When Ti2Pd2SiGe (space group P21/m) (2 + 2 superlattice) is calculated with r²SCAN, the mass density is 7.509 g/cm^3, the average nearest-neighbor distance is 2.491 Å, the lattice parameter a is 6.372 Å, the b is 3.799 Å, the cell length c is 7.478 Å and the β angle of the conventional unit cell is 90.61 deg.
When AsCu$_{3}$S$_{2}$Se$_{2}$ (space group Cmm2, #35) ((1+1) SL) is calculated with r²SCAN, the mass density is 5.121 g/cm^3, the average nearest-neighbor distance is 2.304 Å, the lattice parameter a is 7.577 Å, the b is 7.694 Å, the cell length c is 5.425 Å and the mean separation ⟨d⟩ between sulfur and its 4 closest neighbors is 2.282 Å.
When AgCuS$_{4}$Sc$_{2}$ (space group P222$_{1}$, #17) ((2+2) SL) is calculated with HSE, the mass density is 3.555 g/cm^3, the average nearest-neighbor distance is 2.421 Å, the lattice parameter a is 5.614 Å, the b is 11.61 Å, the cell length c is 5.583 Å and the mean separation ⟨d⟩ between copper and its 4 closest neighbors is 2.369 Å.
When Mn$_{3}$OTi$_{3}$ (space group P$\bar{3}$1m, #162) ((2+2) SL) is calculated with GGA-PBEsol, the mass density is 5.844 g/cm^3, the average nearest-neighbor distance is 2.009 Å, the lattice parameter a is 4.909 Å, the cell length c is 8.835 Å, the average distance between each Ti atom and its closest neighbour is 2.023 Å and the average distance between each Mn atom and its closest neighbour is 1.999 Å.
When AlCu$_{2}$GaO$_{4}$ (space group P$\bar{3}$m1, #164) ((1+1) SL) is calculated with HSE, the mass density is 5.705 g/cm^3, the average nearest-neighbor distance is 1.881 Å, the lattice parameter a is 2.917 Å, the cell length c is 11.37 Å, the mean separation ⟨d⟩ between aluminum and its 6 closest neighbors is 1.931 Å and the mean separation ⟨d⟩ between gallium and its 6 closest neighbors is 1.971 Å.
We ran HSE on Ge2HfZrO6 (space group Pc) (2 + 2 superlattice) and found that its mass density is 6.012 g/cm^3, its average nearest-neighbor distance is 1.975 Å, its lattice parameter a is 4.132 Å, its b is 11.56 Å, its cell length c is 5.910 Å and its β angle of the conventional unit cell is 91.77 deg.
When AsBaCo$_{2}$Ga (space group Cmme, #67) ((2+2) SL) is calculated with GGA-PBEsol, the mass density is 6.948 g/cm^3, the average nearest-neighbor distance is 2.503 Å, the lattice parameter a is 5.662 Å, the b is 12.04 Å, the cell length c is 11.21 Å and the mean separation ⟨d⟩ between gallium and its 4 closest neighbors is 2.350 Å.
We ran HSE on Al$_{2}$AsPRb$_{2}$ (space group P2/m, #10) ((1+1) SL) and found that its mass density is 3.384 g/cm^3, its average nearest-neighbor distance is 2.726 Å, its lattice parameter a is 8.578 Å, its b is 4.025 Å, its cell length c is 9.965 Å and its β angle of the conventional unit cell is 109.3 deg.
When Cd$_{3}$CoMg$_{2}$ (space group R$\bar{3}$m, #166) is calculated with GGA-PBEsol, the mass density is 6.542 g/cm^3, the average nearest-neighbor distance is 2.793 Å, the lattice parameter a is 5.524 Å, the cell length c is 12.82 Å and the mean separation ⟨d⟩ between cadmium and its 6 closest neighbors is 2.730 Å.
We ran HSE on GeMg$_{2}$O$_{6}$Ti (space group C2/m, #12) ((1+1) SL) and found that its mass density is 4.701 g/cm^3, its average nearest-neighbor distance is 1.937 Å, its lattice parameter a is 9.354 Å, its b is 2.835 Å, its cell length c is 7.071 Å and its β angle of the conventional unit cell is 93.04 deg.
We ran HSE on AgCuAlGaSe2Te2 (space group C2) (1 + 1 superlattice) and found that its mass density is 5.391 g/cm^3, its average nearest-neighbor distance is 2.510 Å, its lattice parameter a is 8.489 Å, its b is 11.58 Å, its cell length c is 5.969 Å and its β angle of the conventional unit cell is 134.3 deg.
When FeLaSn$_{2}$Ta (space group Cmme, #67) ((1+1) SL) is calculated with r²SCAN, the mass density is 8.737 g/cm^3, the average nearest-neighbor distance is 2.841 Å, the lattice parameter a is 6.038 Å, the b is 12.62 Å, the cell length c is 6.119 Å and the mean separation ⟨d⟩ between tantalum and its 8 closest neighbors is 2.915 Å.